r²SCAN run on Sn3Te2I2 (C2/m) finished: formation energy per atom = -0.43 eV/atom
PET-OMat-S (machine-learned potential) run on Ba4SrTe5 (I4/mmm) finished: formation energy per atom = -1.78 eV/atom
r²SCAN run on hexagonal SnRh3 (P6_3/mmc, No. 194) finished: formation energy per atom = -0.27 eV/atom
PET-OMat-S (machine-learned potential) run on tetragonal Zn2STe (P-4m2, No. 115) finished: formation energy per atom = -0.59 eV/atom
LDA run on rhombohedral Sc3C (R-3c, No. 167) finished: formation energy per atom = -0.29 eV/atom
optB88-vdW run on trigonal V2CN (P3m1, No. 156) (remark: doubtful: it includes the strain energy of another functional's geometry) finished: formation energy per atom = -0.90 eV/atom
SevenNet-0 (machine-learned potential) run on cubic HgW3 (Pm-3n, No. 223) finished: formation energy per atom = 0.60 eV/atom
r²SCAN run on orthorhombic WTiN2 (Pmmn, No. 59) finished: formation energy per atom = -1.12 eV/atom
optB86b-vdW run on tetragonal NiLaGe (I4_1md, No. 109) (remark: doubtful: it includes the strain energy of another functional's geometry) finished: formation energy per atom = -0.76 eV/atom
LDA run on tetragonal Al2NiIr2FeTi2 (P-4m2, No. 115) (remark: doubtful: it includes the strain energy of another functional's geometry) finished: formation energy per atom = -0.81 eV/atom
RPA@r2SCAN run on cubic lithium hexafluorotantalate (Fm-3m, No. 225) finished: formation energy per atom = -3.32 eV/atom
RPA@r2SCAN run on trigonal Zn2SeCl2 (P-3m1, No. 164) finished: formation energy per atom = -1.03 eV/atom